First-principles data

(100)-oriented tetragonal Nb2Rh surface (I4/mcm), film thickness 6.2 Å by r2SCAN+SOC → surface energy γ 2.52 J/m2